First-principles data

Calculations on In₆Sc₅Zr [Immm] with r2SCAN meta-GGA (remark: metallic, and in good metals electrons carry most of the heat) yield a bulk over shear modulus of 1.66, a longitudinal sound speed of 4.68 km/s, a transverse sound speed of 2.71 km/s, a mean sound speed of 3.01 km/s, a Debye temperature of 318 K and a minimum lattice thermal conductivity of 0.71 W/(m K).
With r2SCAN+U, we obtain for SmCoO₃ (samarium cobaltite) [Pnma] a bulk over shear modulus of 1.97, a longitudinal sound speed of 6.57 km/s, a transverse sound speed of 3.62 km/s, a mean sound speed of 4.03 km/s, a Debye temperature of 547 K and a minimum lattice thermal conductivity of 1.6 W/(m K).
With r2SCAN meta-GGA, we obtain for Sr3BiO6 [P21/c] a bulk over shear modulus of 2.69, a longitudinal sound speed of 4.88 km/s, a transverse sound speed of 2.43 km/s, a mean sound speed of 2.73 km/s, a Debye temperature of 322 K and a minimum lattice thermal conductivity of 0.85 W/(m K).
Calculations on B₄Ir₄Pd [P1̄] with r2SCAN meta-GGA (remark: metallic, and in good metals electrons carry most of the heat) yield a bulk over shear modulus of 3.46, a longitudinal sound speed of 4.83 km/s, a transverse sound speed of 2.20 km/s, a mean sound speed of 2.48 km/s, a Debye temperature of 317 K and a minimum lattice thermal conductivity of 0.94 W/(m K).
With r2SCAN meta-GGA, we obtain for GaIr₂O₆ [P321] (remark: metallic, and in good metals electrons carry most of the heat) a bulk over shear modulus of 2.24, a longitudinal sound speed of 6.39 km/s, a transverse sound speed of 3.38 km/s, a mean sound speed of 3.78 km/s, a Debye temperature of 519 K and a minimum lattice thermal conductivity of 1.6 W/(m K).
With r2SCAN meta-GGA, we obtain for Fe₅NiRh₂ [I4/mmm] (remark: metallic, and in good metals electrons carry most of the heat) a bulk over shear modulus of 2.23, a longitudinal sound speed of 5.93 km/s, a transverse sound speed of 3.14 km/s, a mean sound speed of 3.51 km/s, a Debye temperature of 450 K and a minimum lattice thermal conductivity of 1.3 W/(m K).
With r2SCAN meta-GGA, we obtain for La4N3S [R-3m] (remark: metallic, and in good metals electrons carry most of the heat) a bulk over shear modulus of 1.94, a longitudinal sound speed of 5.44 km/s, a transverse sound speed of 3.01 km/s, a mean sound speed of 3.35 km/s, a Debye temperature of 366 K and a minimum lattice thermal conductivity of 0.86 W/(m K).
With r2SCAN+rVV10, we obtain for LiIn(IO3)4 [P-1] a bulk over shear modulus of 1.82, a longitudinal sound speed of 3.68 km/s, a transverse sound speed of 2.07 km/s, a mean sound speed of 2.31 km/s, a Debye temperature of 280 K and a minimum lattice thermal conductivity of 0.72 W/(m K).
With r2SCAN meta-GGA, we obtain for beta-calcium metaphosphate a bulk over shear modulus of 1.67, a longitudinal sound speed of 5.96 km/s, a transverse sound speed of 3.44 km/s, a mean sound speed of 3.82 km/s, a Debye temperature of 486 K and a minimum lattice thermal conductivity of 1.3 W/(m K).
Calculations on Mn₂P₂O₇ (manganese pyrophosphate) [P2₁/c] with r2SCAN+U yield a bulk over shear modulus of 2.16, a longitudinal sound speed of 7.09 km/s, a transverse sound speed of 3.79 km/s, a mean sound speed of 4.23 km/s, a Debye temperature of 559 K and a minimum lattice thermal conductivity of 1.6 W/(m K).
Calculations on Fe₅Si₃ [I4/mcm] with r2SCAN meta-GGA (remark: metallic, and in good metals electrons carry most of the heat) yield a bulk over shear modulus of 1.73, a longitudinal sound speed of 7.06 km/s, a transverse sound speed of 4.03 km/s, a mean sound speed of 4.48 km/s, a Debye temperature of 594 K and a minimum lattice thermal conductivity of 1.7 W/(m K). Experimentally, Fe5Si3 (P63/mcm) has a Debye temperature of 418 K.
Calculations on BaMnO₈S₂ [P321] with r2SCAN+U yield a bulk over shear modulus of 1.23, a longitudinal sound speed of 4.23 km/s, a transverse sound speed of 2.64 km/s, a mean sound speed of 2.91 km/s, a Debye temperature of 356 K and a minimum lattice thermal conductivity of 0.89 W/(m K).